Relaxed structures from a DFT study of an extra N atom in amorphous Ta75Si25

They can include metastable forms, forms that only their symmetry keeps from distorting, and reference structures, such as a clean host or a free molecule. Many lattices were held, and may come from another functional. Learned potentials proposed many of the starting structures, and made any amorphous part.

A cell of the glass with one added N atom (1 N, 25 Si and 75 Ta atoms), relaxed in r2SCAN:
101
Lattice="11.7018 0.0509 0.033 0.0524 11.8795 -0.1549 0.0321 -0.152 12.2446" pbc="T T T"
Ta 2.383 4.574 0.023
Si 0.222 2.737 0.224
Ta 8.602 0.129 0.268
Ta 4.072 10.384 0.305
Ta 5.357 4.522 0.555
Si 6.561 10.7 0.737
Ta 5.838 8.083 0.791
Ta 1.762 0.773 1.119
Ta 11.62 8.101 1.08
Ta 5.479 1.177 1.248
Ta 2.951 7.327 1.352
Ta 10.06 4.559 1.547
Ta 8.627 9.164 1.509
Si 3.532 2.914 1.586
Ta 7.653 6.09 1.573
Ta 11.112 10.837 1.685
Ta 7.771 2.79 1.921
Si 0.745 5.615 1.896
Ta 10.382 1.528 2.08
Ta 2.281 9.995 2.531
Si 5.24 6.234 2.64
Ta 0.962 2.95 2.712
Ta 8.021 11.511 2.829
Ta 5.238 10.504 2.874
Ta 10.006 7.009 3.078
Ta 3.445 0.997 3.291
Ta 3.015 5.086 3.34
Ta 6.914 8.145 3.532
Ta 5.388 3.557 3.569
Si 6.073 1.091 3.719
Ta 1.403 7.356 3.656
Si 9.823 3.449 3.833
Si 11.706 9.544 3.885
Ta 7.712 4.953 4.048
Ta 0.942 0.132 4.115
Ta 4.054 8.22 4.126
Si 10.029 0.095 4.367
Ta 0.192 4.882 4.455
Ta 9.108 9.544 4.678
Si 3.545 10.969 4.915
Ta 8.053 2.018 5.054
Ta 2.147 2.872 5.181
Ta 5.528 6.212 5.257
Si 8.506 7.044 5.318
Ta 6.432 11.023 5.402
Ta 11.03 2.043 5.647
Ta 11.238 7.678 5.578
Si 4.132 4.231 5.799
Ta 4.645 1.504 5.862
Ta 1.909 9.315 5.889
Ta 9.704 4.908 6.217
Ta 2.266 6.035 6.238
Ta 11.369 10.837 6.317
Ta 6.557 8.452 6.452
N 8.12 9.971 6.466
Ta 6.475 3.698 6.659
Si 4.024 7.932 6.795
Ta 8.918 0.068 6.922
Ta 1.857 0.824 6.935
Ta 0.644 3.608 7.294
Ta 9.429 8.363 7.364
Ta 4.398 10.466 7.432
Ta 7.447 5.985 7.591
Si 11.604 6.269 7.776
Si 0.189 8.781 7.812
Ta 6.338 1.158 7.892
Ta 8.978 2.855 7.912
Ta 3.522 3.185 8.078
Ta 4.695 5.773 8.156
Ta 7.321 10.316 8.383
Ta 11.11 1.075 8.538
Ta 2.351 7.893 8.798
Ta 1.434 10.838 8.767
Si 3.681 0.715 8.906
Ta 5.561 8.331 9.131
Ta 10.304 10.362 9.272
Ta 1.787 5.18 9.376
Ta 9.503 5.428 9.358
Si 8.244 7.671 9.43
Si 11.123 3.51 9.461
Ta 6.625 3.508 9.573
Ta 8.415 0.589 9.751
Ta 1.549 2.112 10.05
Si 3.606 9.783 10.015
Ta 11.16 7.699 10.101
Si 4.298 4.583 10.373
Ta 5.77 11.574 10.521
Ta 6.626 6.134 10.676
Ta 4.017 7.198 11.039
Si 2.558 -0.055 11.055
Ta 7.65 9.407 11.058
Ta 4.235 2.066 11.18
Ta 9.679 2.516 11.286
Ta 11.377 0.214 11.437
Si 1.541 6.9 11.353
Ta 11.507 5.034 11.51
Ta 1.379 9.582 11.64
Si 6.982 2.007 11.672
Si 10.281 9.621 11.77
Si 8.117 4.405 11.852
Ta 9.201 6.98 11.938

A cell of the glass with one added N atom (1 N, 25 Si and 75 Ta atoms), relaxed in r2SCAN:
101
Lattice="12.0895 0.1548 -0.0631 0.1546 11.7384 -0.2216 -0.0629 -0.2178 12.0149" pbc="T T T"
Ta 10.703 3.85 -0.072
Ta 8.239 11.39 0.13
Si 10.388 9.854 0.159
Ta 10.656 0.869 0.502
Ta 0.931 2.107 0.541
Ta 2.946 8.162 0.467
Ta 10.639 7.262 0.704
Ta 0.982 10.471 0.68
Ta 5.34 0.836 0.953
Ta 0.93 5.364 1.053
Ta 8.405 2.686 1.339
Ta 8.002 8.158 1.303
Si 4.028 10.356 1.287
Ta 3.549 3.618 1.418
Si 4.279 6.108 1.425
Ta 6.704 5.424 1.668
Si 6.557 10.379 1.806
Si 0.817 8.053 1.949
Ta 2.738 0.892 2.091
Si 5.97 3.018 2.19
Si 11.596 3.639 2.371
Ta 9.453 5.25 2.355
Ta 5.24 8.229 2.542
Si 9.418 0.218 2.726
Ta 11.068 9.839 2.811
Ta 12.006 1.033 3.128
Ta 2.648 6.754 3.185
Ta 2.037 10.206 3.157
Si 9.666 7.692 3.259
Ta 7.071 0.882 3.356
Ta 1.887 3.61 3.389
Ta 11.936 6.368 3.491
Ta 4.839 11.013 3.669
Ta 4.657 4.673 3.937
Ta 8.004 9.81 3.908
Ta 9.698 2.585 3.953
Ta 7.322 6.901 3.958
Ta 4.511 2.002 4.102
Ta 7.407 3.954 4.174
Si 3.65 8.834 4.579
Ta 2.094 0.938 4.899
Si 4.813 6.879 4.929
Ta 1.126 8.367 5.008
Si 0.238 10.83 5.003
Ta 11.862 4.029 5.088
Ta 9.789 11.745 5.133
Ta 9.451 5.682 5.402
Ta 10.524 8.907 5.446
Si 7.82 1.825 5.601
Ta 2.047 5.764 5.651
Ta 5.979 8.995 5.761
Ta 6.294 11.677 5.838
Si 11.71 6.665 6.064
Ta 2.676 3.186 6.152
Ta 2.724 10.481 6.263
Ta 11.93 1.606 6.43
Ta 6.676 5.689 6.425
Si 8.21 7.747 6.39
Ta 5.716 2.935 6.524
Si 4.249 5.066 6.797
Si 3.995 0.993 7.035
Ta 9.431 3.13 7.011
Ta 3.85 7.789 7.201
Ta 8.489 10.108 7.307
Ta 11.979 10.526 7.578
Ta 11.522 4.844 7.814
Si 10.02 0.634 7.888
Ta 1.028 7.691 7.984
Ta 7.539 0.876 8.131
Ta 10.295 7.957 8.072
Si 1.229 2.911 8.195
Ta 5.009 10.397 8.295
Ta 2.347 5.363 8.5
Ta 8.572 5.863 8.455
Ta 6.632 8.097 8.624
Si 2.32 9.83 8.74
Ta 3.927 3.127 8.906
Ta 7.044 3.4 8.871
Ta 2.249 0.748 9.021
Ta 5.401 5.566 9.06
Ta 11.443 1.976 9.555
Si 9.618 3.835 9.563
Si 7.395 10.577 9.655
Ta 10.044 10.89 9.813
Ta 3.634 7.92 9.864
N 7.328 6.587 10.014
Ta 5.405 0.857 10.059
Ta 11.068 6.04 10.203
Ta 0.116 8.755 10.406
Si 0.56 11.445 10.389
Ta 8.769 8.228 10.548
Ta 1.352 3.737 10.592
Ta 8.318 1.767 10.731
Si 1.455 6.539 10.714
Ta 3.127 10.899 10.985
Ta 3.6 5.152 11.125
Si 3.335 1.898 11.294
Ta 5.694 9.595 11.332
Ta 8.296 5.224 11.387
Ta 5.818 3.294 11.481
Ta 5.891 6.88 11.557

A cell of the glass with one added N atom (1 N, 25 Si and 75 Ta atoms), relaxed in r2SCAN:
101
Lattice="11.9654 -0.1192 0.183 -0.1213 11.8921 0.0737 0.1848 0.0746 11.9738" pbc="T T T"
Si 1.181 1.35 0.322
Ta 10.213 4.486 0.306
Ta 2.047 10.691 0.334
Ta 5.541 6.294 0.697
Si 9.135 9.622 0.703
Ta 5.026 11.244 0.718
Ta 6.666 9.165 0.792
Ta 6.396 1.823 0.938
Ta 8.587 6.923 0.926
Si 9.053 1.83 0.958
Ta 1.426 3.886 1.033
Ta 10.806 11.715 1.042
Ta 7.568 4.182 1.261
Ta 3.877 8.745 1.487
Ta 4.463 3.95 1.731
Ta 11.445 6.621 1.654
Ta 3.587 1.272 1.998
N 11.377 4.489 2.104
Ta 11.231 2.352 2.286
Ta 2.69 6.198 2.26
Ta 1.189 8.767 2.423
Ta 8.036 11.279 2.429
Ta 0.989 0.345 2.857
Ta 10.593 9.419 2.869
Si 2.984 10.674 2.882
Si 5.984 0.629 3.08
Si 7.209 7.999 3.087
Si 4.899 7.16 3.166
Si 9.363 7.194 3.404
Ta 8.34 2.101 3.506
Ta 9.667 4.695 3.496
Ta 5.7 9.963 3.513
Ta 6.771 5.413 3.581
Ta 0.474 4.961 3.715
Ta 2.349 2.96 3.763
Ta 5.475 2.926 4.158
Ta 10.27 11.771 4.403
Ta 3.928 0.373 4.704
Ta 3.758 5.268 4.665
Si 1.685 7.007 4.728
Ta 3.368 8.818 4.747
Ta 0.758 10.125 4.82
Ta 8.726 9.388 4.886
Ta 11.704 2.455 5.103
Ta 11.167 7.14 5.187
Ta 7.182 0.079 5.309
Si 1.516 0.839 5.446
Si 7.904 3.941 5.393
Ta 5.814 7.621 5.538
Ta 8.325 6.502 5.854
Si 4.984 10.307 5.992
Ta 9.345 1.871 6.205
Ta 10.423 4.555 6.422
Ta 3.346 2.61 6.49
Ta 1.377 4.902 6.546
Si 6.271 2.324 6.606
Ta 5.706 4.878 6.561
Si 3.479 6.819 6.768
Si 9.153 11.23 6.763
Ta 1.218 8.498 7.019
Ta 7.179 9.731 7.173
Ta 2.563 11.123 7.243
Ta 11.658 11.206 7.202
Ta 10.046 8.713 7.334
Ta 5.197 0.16 7.725
Ta 0.444 2.026 7.696
Si 11.674 6.464 7.791
Ta 7.956 4.161 8.039
Si 3.495 4.633 8.127
Ta 4.298 8.926 8.075
Ta 7.669 0.922 8.336
Ta 7.03 7.429 8.294
Si 9.353 6.388 8.415
Si 9.898 2.368 8.648
Si 2.97 1.347 8.737
Ta 5.22 2.902 8.995
Ta 2.076 6.569 9.066
Si 11.408 9.617 9.306
Ta 9.924 11.706 9.305
Ta 10.973 4.511 9.367
Ta 5.322 5.91 9.461
Ta 1.775 3.379 9.65
Ta 1.872 9.341 9.654
Ta 6.507 10.21 9.875
Ta 0.968 0.088 9.956
Ta 3.823 11.227 10.094
Ta 8.962 8.834 10.166
Ta 11.168 7.119 10.425
Si 6.156 0.864 10.458
Ta 8.291 2.744 10.649
Ta 8.214 5.57 10.603
Si 6.795 7.688 10.793
Ta 4.322 8.475 10.769
Si 0.753 5.344 11.005
Ta 11.177 2.088 11.055
Ta 3.468 5.019 11.155
Ta 3.833 2.017 11.329
Si 5.963 4.063 11.338
Ta 8.286 11.814 11.51
Ta 1.91 7.543 11.906
Ta 11.717 9.337 11.917
